First-principles data

NbNiRu (space group Amm2) was studied in r²SCAN, where its ε1 at 633 nm equals 2.1 and its imaginary dielectric function ε2(633 nm) equals 42.
Within r²SCAN, Pd6Al (space group R-3m) is found to have an ε1 at 633 nm of -9.6 and an imaginary dielectric function ε2(633 nm) of 18.